Q: What does rev-vdW-DF2 give for an ordered monolayer of the amine C8H19N (R-NH2 → RNH2*, R = octyl) on bare Mo(110) substrate (4.09 molecules/nm², 2 per cell) (remark: this kind of calculation missed its lab check; such tilts were far too large)?
A: The average tail tilt angle from the surface normal is 47 °.

Task: estimate the r2SCAN meta-GGA result for migration of the P interstitial in Ge-I (path: the lowest for long-range travel, charge +1) (remark: a rival form or path lies close; this method missed its lab check).
Answer: migration volume (positive if pressure raises the barrier) -2.7 Å3, minimum ∂Em/∂ε_biax over orientations, (001) plane, tensile strain positive -19 meV/%, strain derivative of the migration barrier for biaxial strain in the (001) plane (tensile positive), maximum over orientations 67 meV/%, lowest (signed) strain coefficient of the migration energy among orientations, under uniaxial tension along [110] -60 meV/% and largest (most positive) strain coefficient of the migration energy among orientations, under uniaxial tension along [110] 71 meV/%